{"compound": "BaAl3GaO7", "space_group": "P63", "method": "HSE06", "compression modulus [GPa]": 163}
{"compound": "tetragonal Rb2GeCl4Br2", "space_group": "#139", "system": "Se_Cl, 1 out of 16", "method": "r2SCAN+rVV10", "energy of substitution [eV]": 2.57}
{"compound": "KAuBr3", "system": "thin film exposing the (100) face, thickness ≈ 11 Å, indices referred to the ordered cell, Cl substituted for the outermost Br", "method": "MS0", "VBM depth below vacuum [eV]": 5.27}
{"compound": "monoclinic CuSnZnMnSe4", "space_group": "#5", "method": "HSE06", "calculated bandgap energy [eV]": 0.00}
{"compound": "(001) tetragonal NiCuTe surface", "space_group": "#129", "system": "17.3 Å thick", "method": "r2SCAN+rVV10", "calculated bandgap energy [eV]": 0.00}
{"compound": "orthorhombic BaSrAl4O8", "space_group": "#44", "system": "Li_i[0], vs. pure elements, 28 atoms/cell", "method": "r2SCAN", "E_f [eV]": 1.77}
{"compound": "Cs2NaMnH6", "space_group": "P-3m1", "system": "(11-20) surface, 6.2 Å film", "method": "PBEsol", "largest local spin magnetic moment μ_spin [Bohr magnetons]": 1.667}
{"compound": "stannite Cu2CdSiTe4", "space_group": "I-42m", "system": "V substituting for Cd, 1 in 4", "method": "r2SCAN", "total spin magnetic moment of the cell [Bohr magnetons]": 3, "largest local spin magnetic moment μ_spin [Bohr magnetons]": 2.720}